DFT results

When the Ga2ZnAu2La(11-20) surface (space group P-3m1) (8.8 Å film) is calculated with PBEsol, the theoretical band gap is 0.00 eV.